Calculated properties

PBE predicts that Cd3SeTe2 (space group P-3m1) has a mean atomic volume of 27.1 Å³ per atom.

PBE gives Pb4ZnS2Te3 (space group Cm) (remark: doubtful) a me* of 0.34 m_0.

PBE predicts that B2 AuY has a density of states within about 0.2 eV of the Fermi energy of 0.603 states/eV per atom, a mean Fermi speed of 6.003 10⁵ m/s, an arithmetic mean of the Voigt and Reuss shear moduli of 32.60 GPa, a Young's modulus (Voigt–Reuss–Hill average) of 86.74 GPa, a c11 of 126.9 GPa and a c12 of 64.37 GPa.

PET-MAD-S 1.6 (machine-learned potential) gives LiPb2O6I (space group Fm-3m) a mean atomic volume of 12.8 Å³ per atom.